Calculated properties

- Si0.5Ge0.5(100), with OH on each dimer's Si and H on its Ge, on alternate sides of the row, after replacing 3.3 OH per nm² by F, 1.23 nm^2 surface supercell: HSE06//r2SCAN+rVV10 (remark: one random arrangement of the alloy; r2SCAN+rVV10 missed its lab check on level shifts) shift of the vacuum level from the unmodified surface (against the potential deep in the slab) 1.03 eV
- initially bare amorphous-phase HfO2 with 2.5 × 10¹⁴ S atoms/cm² incorporated in place of O, 1.20 nm^2 surface supercell: rev-vdW-DF2//r2SCAN+rVV10 (remark: a rebuilt layer, which a real surface needn't reach; one patch of a glass that a learned potential made) shift of the vacuum level from the unmodified surface (against the potential deep in the slab) 0.30 eV
- GaN(0001) surface with 3/4 ML OH and 1/4 ML H2O atop Ga, after substitution of Cl for 8.6 OH per nm², 1.05 nm^2 surface supercell: HSE06//r2SCAN+rVV10 (remark: a rebuilt layer, which a real surface needn't reach; the polar slab has an unscreened field; the starting surface has a lower form) shift of the vacuum level from the unmodified surface (against the potential deep in the slab) 1.11 eV
- initially bare wurtzite ZnO(10-10), after replacing 8.9 O per nm² by S, 1.34 nm² cell: HSE06//r2SCAN+rVV10 (remark: a rebuilt layer, which a real surface needn't reach) shift of the vacuum level from the unmodified surface (against the potential deep in the slab) 0.83 eV